Calculated properties

## Al3Ru2 (I4/mmm), He_i migration, at the highest saddle for diffusion in three dimensions, He next to 2 Ru and 2 Al
r2SCAN results
Bader charge of He: -0.20 e
Bader volume of He: 3.7 Å³

## WO3 glass, one He atom, at one cell's lowest site, centred 3.01 Å from the nearest atom of the undisturbed glass, closest contact He to O 3.02 Å, at rest
r2SCAN+rVV10 results
remark: a learned potential made the glass; its cells are open ones, with large voids
Bader charge of He: 0.00 e
largest displacement of an atom of the glass: 0.01 Å
strain energy of the glass: 0.00 eV

## MgAl2O4 glass, one He atom, at one cell's lowest site, centred 2.48 Å from the nearest atom of the undisturbed glass, closest contact He to O 2.54 Å, at rest
r2SCAN+rVV10 results
remark: a learned potential made the glass
Bader charge of He: -0.03 e
largest displacement of an atom of the glass: 0.08 Å
strain energy of the glass: 0.01 eV

## Ta2N (P-31m), interstitial He, most stable site, He next to 3 Ta and 3 N
r2SCAN results
Bader charge of He: -0.14 e
Bader volume of He: 3.7 Å³

## amorphous GeSe, one He atom, at one cell's lowest site, centred 3.56 Å from the nearest atom of the undisturbed glass, closest contact He to Se 3.56 Å, at rest
r2SCAN+rVV10 results
remark: a learned potential made the glass
Bader charge of He: -0.02 e
largest displacement of an atom of the glass: 0.01 Å
strain energy of the glass: 0.00 eV

## Ni2Si (Pnma), V_Si–He complex, He next to 10 Ni
r2SCAN results
Bader charge of He: -0.10 e
Bader volume of He: 4.9 Å³

## BSG oxide with a 4:15 B-to-Si atomic ratio (simulation cell Si30B8O72), one He atom, at one cell's bottleneck, in a ring of 8 Si and 8 O atoms, centred 2.14 Å from the nearest atom of the undisturbed glass, closest contact He to O 2.36 Å, at the transition state
r2SCAN+rVV10 results
remark: the glass is a bond-switching model
Bader charge of He: -0.02 e
largest displacement of an atom of the glass: 0.23 Å
strain energy of the glass: 0.06 eV